{"formula": "monoclinic Pd2Au3Cu2Si3", "sg": "P2/m, monoclinic", "xc": "DFT-PBEsol", "cell length a [angstrom]": 5.822, "lattice parameter b [angstrom]": 2.840, "lattice parameter c [angstrom]": 9.465, "density [g/cm^3]": 11.12, "avg. NN distance rNN [angstrom]": 2.455, "cell angle beta (conventional cell) [deg]": 104.5}
{"formula": "trigonal Au5CuSn6", "sg": "P-3m1, trigonal", "case": "Zn-on-Au substitution (ZnAu) (site 2 of 3), 20% Zn doping", "xc": "DFT-r2SCAN", "cell length a [angstrom]": 4.348, "lattice parameter c [angstrom]": 16.13, "mean dopant–neighbour distance over the 8 closest atoms [angstrom]": 2.772, "relative change in mean atomic volume [%]": -0.825}
{"formula": "trigonal Pd2In2Bi", "sg": "P3m1, trigonal", "xc": "DFT-r2SCAN", "cell length a [angstrom]": 4.593, "lattice parameter c [angstrom]": 11.96}
{"formula": "rhombohedral Pt3CuAl4", "sg": "R3, rhombohedral", "case": "Cd-on-Al substitution (CdAl) (next to 2 Cu and 5 Pt), 6.25% Cd doping", "xc": "DFT-PBE", "cell length a [angstrom]": 6.920, "lattice parameter c [angstrom]": 8.524, "mean dopant–neighbour distance over the 7 closest atoms [angstrom]": 2.757, "relative change in mean atomic volume [%]": 1.388}
{"formula": "tetragonal ordered Hf0.5Ti0.5N", "sg": "P4/mmm, tetragonal", "case": "Cl-on-N substitution (ClN) (next to 4 Hf and 2 Ti), 1-in-16 doping, with +2% equibiaxial strain parallel to (001)", "xc": "DFT-PBEsol", "cell length a [angstrom]": 3.158, "lattice parameter c [angstrom]": 4.384, "mean dopant–neighbour distance over the 6 closest atoms [angstrom]": 2.427, "relative change in mean atomic volume [%]": 1.063}
{"formula": "tetragonal LaSi2NbO8", "sg": "I-4m2, tetragonal", "case": "Fe-on-Si substitution (FeSi) (site 1 of 2), on 1 of 8 sublattice sites", "xc": "DFT-PBEsol", "cell length a [angstrom]": 6.875, "lattice parameter c [angstrom]": 6.029, "mean dopant–neighbour distance over the 4 closest atoms [angstrom]": 1.727, "relative change in mean atomic volume [%]": 0.668}
{"formula": "cubic HfCo2", "sg": "Fd-3m, cubic", "xc": "DFT-PBEsol", "cell length a [angstrom]": 6.770, "expt.": "a = 6.918 Å (C15 Cu2Mg type)"}
{"formula": "trigonal V2NbC3", "sg": "P-3m1, trigonal", "xc": "DFT-PBE", "cell length a [angstrom]": 3.032, "lattice parameter c [angstrom]": 7.368, "density [g/cm^3]": 6.534, "avg. NN distance rNN [angstrom]": 2.123, "mean interatomic distance between carbon and its 6 nearest neighbouring atoms [angstrom]": 2.139}